Cu substituting for Rh (site 1 of 2) in NbRh in Pmma (1 in 12) was studied in DFT-LDA (remark: doubtful: it includes the strain energy of another functional's geometry), where its substitutional energy equals 1.05 eV.
Neutral Hᵢ in FrNaH₂ in P4/nmm (32-atom cell, from the pure elements) was studied in DFT (PBEsol) (remark: doubtful: the cell's symmetry or starting geometry may have kept it from a lower structure), where its formation energy equals 2.06 eV.
Within r²SCAN+D4, the (100) CaAuIn surface in Pnma (7.3 Å film) is found to have a surface energy per unit area of 1.00 J/m^2.
the (110) Sr₄CaZn surface in P4/mmm (11.1 Å film) was studied in v2-sregTM (remark: doubtful), where its density of electronic states g(E) within roughly 0.2 eV on either side of the Fermi level equals 1.170 states/eV per atom.